DFT results

compound	case	theory	shortest Au–P bond length, q = -1 [Å]	displacement of Au from the lattice site in charge state -1 [Å]
zincblende boron monophosphide	point defect Au(B)	DFT-r2SCAN	2.21	0.12